{"formula": "clean m-HfO₂(1̄11)", "case": "etch step CHF3(g) → CF2 (near the surface, with no covalent bond to it) + F (on 1 Hf) + H (on 1 O) (CHF3 breaking its C-F bond), 1.31 nm² cell", "xc": "r2SCAN+rVV10", "F-C distance at the transition state (a bond that the reaction breaks) [Å]": 1.81, "lower bound on the transition state's imaginary frequency [cm-1]": 499}
{"formula": "Mo(NtBu)2(NMe2)2 adsorbed on amorphous Al2O3 with 7.2 OH per nm²", "case": "coverage 0.45 per nm², intact", "xc": "ωB97M-V//r2SCAN+rVV10", "remark": "not checked against measurements; one small patch, and a learned potential made the glass; the surface is metastable, as it has a lower form; at best metastable, as a reacted form is lower in r2SCAN+rVV10; a bond of the surface opens", "adsorption energy (negative if bound) [eV]": -1.85}
{"formula": "Sb-doped stepped Rh(211) (one dopant atom on the Rh site 4.5 Å below the surface)", "xc": "rev-vdW-DF2", "remark": "this method missed its lab check on pure metals", "substitution energy (Sb taken from gaseous SbH3 minus 3/2 H2, Rh returned to solid Rh) [eV]": -1.59}
{"formula": "(101) surface of α-cristobalite SiO₂ with 4.9 fluorine atoms per square nanometer", "case": "etch step (*O)SiF3 + COF2(g) → *OCOF + SiF4(g) (COF2 breaking the last Si-O back bond; once the site has reacted with 2 HF), 1.63 nm² cell", "xc": "HSE06-D3(BJ)//r2SCAN+rVV10", "calculated gap of the thin slab with its surface states (before the step) [eV]": 8.10, "highest occupied level of the slab (before the step, relative to vacuum) [eV]": -10.12, "lowest unoccupied level of the slab (before the step, relative to vacuum) [eV]": -2.02, "calculated gap of the thin slab with its surface states (after the step, with any gaseous product gone) [eV]": 7.64, "highest occupied level of the slab (after the step, with any gaseous product gone, relative to vacuum) [eV]": -9.88, "lowest unoccupied level of the slab (after the step, with any gaseous product gone, relative to vacuum) [eV]": -2.24}